Calculations on an O atom (bonded to 2 In, 1 Ga and 1 Zn at 1.93 to 2.24 Å) in a-In–Ga–Zn–O with cation ratio In:Ga:Zn = 2:1:1 (non-defective cell, melt-quench realization 3) with r2SCAN (remark: such values missed their lab check; a learned potential made the glass) yield a ¹⁷O quadrupole coupling constant (C_Q) of -1.22 MHz and a quadrupolar asymmetry of 0.40.

Calculations on an O atom (bonded to 1 In and 2 Zn; 3.98 Å from the defect) at interstitial H (charge +1; as a hydroxyl; nearest metals Zn at 2.6 Å, Zn at 2.6 Å and In at 3.1 Å) in amorphous InGaZnO4 of low density (4.75 g/cm³) with HSE06 on r2SCAN geometries (remark: such values missed their lab check; a learned potential made the glass) yield a ¹⁷O quadrupole coupling constant (C_Q) of 5.31 MHz.

With LAK on r2SCAN geometries, we obtain for an O atom (bonded to 1 In and 3 Zn; 3.73 Å from the defect) at interstitial H (charge +1; as a hydroxyl; nearest metals Zn at 2.3 Å, Zn at 2.5 Å, Ga at 2.5 Å, In at 2.9 Å and Ga at 3.0 Å) in a-In–Ga–Zn–O with cation ratio In:Ga:Zn = 1:1:2 (remark: such values missed their lab check; a learned potential made the glass) a ¹⁷O quadrupole coupling constant (C_Q) of 2.06 MHz.

Calculations on an O atom (bonded to 3 In and 1 Zn; 3.10 Å from the defect) at an O vacancy (charge 0; the missing O was bonded to 4 In; nearest metals In at 1.7 Å, In at 1.8 Å, In at 2.5 Å, Zn at 2.9 Å and In at 2.9 Å) in amorphous In-Zn oxide (In:Zn = 1:2) with r2SCAN (remark: such values missed their lab check; a learned potential made the glass; includes a lasting rearrangement of the glass) yield a ¹⁷O quadrupole coupling constant (C_Q) of -2.07 MHz and a quadrupolar asymmetry of 0.28.

With LAK on r2SCAN geometries, we obtain for an O atom (bonded to 1 Ga and 3 Zn; 2.68 Å from the defect) at an O vacancy holding two H (charge 0; as two H on metals; the missing O was bonded to 2 Ga and 1 Zn; nearest metals Ga at 1.7 Å, Zn at 1.9 Å, Ga at 2.9 Å, Zn at 3.4 Å and Zn at 3.6 Å) in amorphous Ga-Zn oxide (Ga:Zn = 1:5) (remark: such values missed their lab check; a learned potential made the glass; includes a lasting rearrangement of the glass) a ¹⁷O quadrupole coupling constant (C_Q) of 3.98 MHz.

Calculations on an O atom (bonded to 4 In; to 3 In without the defect; 3.90 Å from the defect) at an O vacancy holding one H (charge -1; as H on metal; the missing O was bonded to 2 In and 2 Ga; nearest metals In at 1.5 Å, Zn at 1.7 Å, In at 2.3 Å, Ga at 2.8 Å and Ga at 3.7 Å) in a-In–Ga–Zn–O with cation ratio In:Ga:Zn = 4:2:3 with LAK on r2SCAN geometries (remark: such values missed their lab check; a learned potential made the glass; metals trap two of the electrons, and in HSE06 such forms are almost never as stable as charge +1; the sign means little, as η is near 1) yield a ¹⁷O quadrupole coupling constant (C_Q) of -2.49 MHz.

With HSE06 on r2SCAN geometries, we obtain for an O atom (bonded to 3 In and 1 Ga; 3.94 Å from the defect) at interstitial H (charge -1; as a hydroxyl; nearest metals In at 2.3 Å, Zn at 2.4 Å, In at 2.5 Å, Zn at 2.5 Å and In at 2.7 Å) in amorphous In-Ga-Zn oxide (In:Ga:Zn = 4:1:1) (remark: such values missed their lab check; a learned potential made the glass; it may ionize in a larger cell; metals trap two of the electrons, and in HSE06 such forms are almost never as stable as charge +1; the sign means little, as η is near 1) a ¹⁷O quadrupole coupling constant (C_Q) of -2.20 MHz.

Calculations on an O atom (bonded to 4 In; 3.52 Å from the defect) at interstitial H (charge +1; as a hydroxyl; nearest metals In at 2.6 Å, In at 2.6 Å, In at 2.9 Å, In at 3.0 Å and In at 3.2 Å) in amorphous In2O3 with LAK on r2SCAN geometries (remark: such values missed their lab check; a learned potential made the glass) yield a ¹⁷O quadrupole coupling constant (C_Q) of 2.60 MHz.

Calculations on an O atom (bonded to 2 In, 1 Ga and 1 Zn; to 1 In, 1 Ga and 1 Zn without the defect; 2.41 Å from the defect) at interstitial H (charge -1; as a hydroxyl; nearest metals Zn at 2.2 Å, In at 2.5 Å, In at 2.6 Å, Ga at 2.7 Å and Zn at 2.7 Å) in a-In–Ga–Zn–O with cation ratio In:Ga:Zn = 2:2:1 with HSE06 on r2SCAN geometries (remark: such values missed their lab check; a learned potential made the glass; metals trap two of the electrons, and in HSE06 such forms are almost never as stable as charge +1; includes a lasting rearrangement of the glass) yield a ¹⁷O quadrupole coupling constant (C_Q) of 3.02 MHz.

Calculations on an O atom (bonded to 3 In and 1 Zn; 3.51 Å from the defect) at an O vacancy holding one H (charge -1; as H on metal; the missing O was bonded to 1 In and 3 Zn; nearest metals Zn at 1.8 Å, Zn at 2.2 Å, In at 2.3 Å, Zn at 2.5 Å and Zn at 3.1 Å) in amorphous In-Zn oxide (In:Zn = 1:5) with r2SCAN (remark: such values missed their lab check; a learned potential made the glass; it may ionize in a larger cell; metals trap two of the electrons, and in HSE06 such forms are almost never as stable as charge +1) yield a ¹⁷O quadrupole coupling constant (C_Q) of 2.54 MHz and a quadrupolar asymmetry of 0.36.

Calculations on an O atom (bonded to 3 Ga; 2.71 Å from the defect) at interstitial H (charge +1; as a hydroxyl; nearest metals Ga at 2.5 Å, Ga at 2.6 Å, Ga at 2.6 Å, Ga at 3.2 Å and Ga at 3.3 Å) in amorphous form of Ga2O3 with HSE06 on r2SCAN geometries (remark: such values missed their lab check; a learned potential made the glass) yield a ¹⁷O quadrupole coupling constant (C_Q) of 6.18 MHz.

With r2SCAN, we obtain for an O atom (bonded to 2 In and 2 Zn; 2.92 Å from the defect) at an O vacancy (charge +2; the missing O was bonded to 2 Ga and 1 Zn; nearest metals Zn at 2.2 Å, Ga at 2.3 Å, Ga at 2.6 Å, Zn at 3.3 Å and Zn at 3.5 Å) in amorphous In-Ga-Zn oxide (In:Ga:Zn = 1:2:1) (remark: such values missed their lab check; a learned potential made the glass) a ¹⁷O quadrupole coupling constant (C_Q) of 1.93 MHz and a quadrupolar asymmetry of 0.66.

With LAK on r2SCAN geometries, we obtain for an O atom (neighbours Zn at 1.99 Å (which has 3 O), In at 2.08 Å (5 O), In at 2.11 Å (5 O), Zn at 2.42 Å (4 O); 2.39 Å from the defect) at an O vacancy (charge 0; the missing O was bonded to 1 In and 3 Zn; nearest metals Zn at 1.5 Å, Zn at 1.7 Å, Zn at 1.7 Å, Zn at 2.7 Å and In at 3.0 Å) in non-crystalline In-Zn oxide of metal composition In:Zn = 1:1 (remark: such values missed their lab check; a learned potential made the glass; it may ionize in a larger cell; includes a lasting rearrangement of the glass) a ¹⁷O quadrupole coupling constant (C_Q) of 3.13 MHz and a quadrupolar asymmetry of 0.33.

Calculations on an O atom (bonded to 3 Ga at 1.80 to 1.98 Å) in non-crystalline In-Ga oxide of metal composition In:Ga = 1:5 (non-defective cell, melt-quench realization 2) with LAK on r2SCAN geometries (remark: such values missed their lab check; a learned potential made the glass) yield a ¹⁷O quadrupole coupling constant (C_Q) of 4.41 MHz.

Calculations on an O atom (bonded to 1 In and 2 Ga; 3.02 Å from the defect) at interstitial H (charge -1; as H on metal; nearest metals Ga at 1.5 Å, Ga at 2.2 Å, Ga at 2.8 Å, Ga at 3.1 Å and Ga at 3.7 Å) in amorphous In-Ga oxide (In:Ga = 1:2) with r2SCAN (remark: such values missed their lab check; a learned potential made the glass; usually not the lowest form at this charge; includes a lasting rearrangement of the glass) yield a ¹⁷O quadrupole coupling constant (C_Q) of 3.85 MHz and a quadrupolar asymmetry of 0.78.

With LAK on r2SCAN geometries, we obtain for an O atom (bonded to 3 In and 1 Zn; 3.89 Å from the defect) at interstitial H (charge -1; as H on metal; nearest metals Zn at 1.7 Å, In at 2.0 Å, Zn at 2.7 Å, In at 2.8 Å and In at 3.2 Å) in non-crystalline In-Zn oxide of metal composition In:Zn = 2:1 (remark: such values missed their lab check; a learned potential made the glass; usually not the lowest form at this charge) a ¹⁷O quadrupole coupling constant (C_Q) of 2.98 MHz.

With HSE06 on r2SCAN geometries, we obtain for an O atom (bonded to 3 In; to 4 In without the defect; 3.52 Å from the defect) at interstitial H (charge -1; as H on metal; nearest metals In at 1.9 Å, In at 2.0 Å, Ga at 3.0 Å, In at 3.1 Å and In at 3.4 Å) in non-crystalline In-Ga oxide of metal composition In:Ga = 3:1 (remark: such values missed their lab check; a learned potential made the glass; usually not the lowest form at this charge; includes a lasting rearrangement of the glass) a ¹⁷O quadrupole coupling constant (C_Q) of -3.73 MHz.

Calculations on an O atom (bonded to 4 In at 2.06 to 2.20 Å) in a-In–Ga–Zn–O with cation ratio In:Ga:Zn = 3:1:1 (non-defective cell, melt-quench realization 4) with r2SCAN with semicore states (remark: such values missed their lab check; a learned potential made the glass) yield a ¹⁷O quadrupole coupling constant (C_Q) of 1.28 MHz.

With HSE06 on r2SCAN geometries, we obtain for an O atom (bonded to 1 Ga and 2 Zn; 3.15 Å from the defect) at an O vacancy (charge 0; the missing O was bonded to 1 Ga and 2 Zn; nearest metals Zn at 1.4 Å, Ga at 1.5 Å, Zn at 2.2 Å, Ga at 3.2 Å and Ga at 3.5 Å) in non-crystalline Ga-Zn oxide of metal composition Ga:Zn = 1:2 (remark: such values missed their lab check; a learned potential made the glass) a ¹⁷O quadrupole coupling constant (C_Q) of 5.45 MHz.

Calculations on an O atom (bonded to 2 In and 1 Ga; 3.11 Å from the defect) at interstitial H (charge -1; as a hydroxyl; nearest metals In at 2.3 Å, In at 2.4 Å, In at 2.4 Å, In at 2.8 Å and In at 2.9 Å) in a-In–Ga–Zn–O with cation ratio In:Ga:Zn = 3:1:2 with HSE06 on r2SCAN geometries (remark: such values missed their lab check; a learned potential made the glass; it may ionize in a larger cell; metals trap two of the electrons, and in HSE06 such forms are almost never as stable as charge +1) yield a ¹⁷O quadrupole coupling constant (C_Q) of 5.69 MHz.

With LAK on r2SCAN geometries, we obtain for an O atom (bonded to 4 In; 2.89 Å from the defect) at an O vacancy holding one H (charge -1; as H on metal; the missing O was bonded to 4 In; nearest metals In at 2.2 Å, In at 2.2 Å, In at 2.2 Å, In at 2.3 Å and In at 3.6 Å) in a-In–Ga–Zn–O with cation ratio In:Ga:Zn = 10:1:1 (remark: such values missed their lab check; a learned potential made the glass; it may ionize in a larger cell; metals trap two of the electrons, and in HSE06 such forms are almost never as stable as charge +1) a ¹⁷O quadrupole coupling constant (C_Q) of -1.63 MHz.

With HSE06 on r2SCAN geometries, we obtain for an O atom (bonded to 2 In and 1 Ga; to 3 In and 1 Ga without the defect; 2.64 Å from the defect) at an O vacancy (charge +2; the missing O was bonded to 3 In and 1 Ga; nearest metals In at 2.2 Å, Ga at 2.3 Å, In at 2.5 Å, In at 2.6 Å and Ga at 3.8 Å) in non-crystalline In-Ga oxide of metal composition In:Ga = 1:1 (remark: such values missed their lab check; a learned potential made the glass) a ¹⁷O quadrupole coupling constant (C_Q) of 4.78 MHz.

With LAK on r2SCAN geometries, we obtain for an O atom (bonded to 1 In, 1 Ga and 1 Zn; 3.87 Å from the defect) at interstitial H (charge -1; as H on metal; nearest metals In at 1.8 Å, Zn at 2.0 Å, In at 2.8 Å, Ga at 2.9 Å and Zn at 3.2 Å) in a-In–Ga–Zn–O with cation ratio In:Ga:Zn = 1:3:2 (remark: such values missed their lab check; a learned potential made the glass; usually not the lowest form at this charge) a ¹⁷O quadrupole coupling constant (C_Q) of 3.37 MHz.

Calculations on an O atom (bonded to 1 In and 2 Ga; 2.70 Å from the defect) at an O vacancy (charge +2; the missing O was bonded to 2 In and 1 Ga; nearest metals In at 2.2 Å, Ga at 2.3 Å, In at 2.6 Å, In at 3.0 Å and Ga at 3.4 Å) in a-In–Ga–Zn–O with cation ratio In:Ga:Zn = 3:2:1 with r2SCAN (remark: such values missed their lab check; a learned potential made the glass) yield a ¹⁷O quadrupole coupling constant (C_Q) of 5.54 MHz and a quadrupolar asymmetry of 0.57.